We ran DFT (LDA) on B2 ScPt (Pm-3m) and found that its density of states within about 0.2 eV of the Fermi level is 0.635 states/eV per atom and its mean Fermi velocity is 6.857 10⁵ m/s.